Simulation summary

According to r²SCAN+rVV10, the (011̄2) surface of GeTe₂ in P3̄m1 has a work function of 5.16 eV.
At the r2SCAN level, the (111) surface of HfCuGe₂ in P4/nmm shows a work function of 4.57 eV.
At the r2SCAN level, the (100) surface of CaMgPt2P2 in Pmc21 shows a work function of 2.15 eV.
According to r2SCAN, the (100) surface of tetragonal Cr₅Si₃ has a work function of 3.82 eV.
According to r2SCAN, the (10-12) surface of Ti2Sn in P63/mmc has a work function of 4.08 eV.
At the PBEsol level, the (100) surface of Zr₂Ga₃ in Fdd2 shows a work function of 3.90 eV.
According to r²SCAN+rVV10, the (31-1) surface of U2C2Se in C2/c has a work function of 3.23 eV.
At the r²SCAN+rVV10 level, the (112) surface of Sc₃CoC₄ in Immm shows a work function of 3.40 eV.